DFT results

a-SiO$_{2}$ with a surface OH coverage of 4.1 per nm², reaction O-H* + Ru(dmpd)2 → O-Ru(dmpd)* + Hdmpd (Ru(dmpd)2 = bis(2,4-dimethylpentadienyl)ruthenium) at a full inhibitor layer of acetic acid (bound by AcOH + OH* → C2H3O2* + H2O; 3.4 per nm²), 1.45 nm² surface unit cell / ωB97M-V//r2SCAN+rVV10 (remark: not checked against measurements; one patch of a glass that a learned potential made; the slab has a lower form) / reaction energy before product desorption, relative to the separated reactants 0.24 eV / energy of the separated products relative to the separated reactants 0.37 eV
Si0.5Ge0.5(100), with OH on each dimer's Si and H on its Ge, on alternate sides of the row, reaction BuSH → SBu* + H* (by S-H scission, opening one of the surface's Si-Ge bonds; BuSH = butanethiol), 1.22 nm² surface unit cell / optB88-vdW//r2SCAN+rVV10 (remark: not checked against measurements; one random arrangement of the alloy) / reaction energy before product desorption, relative to the separated reactants -0.87 eV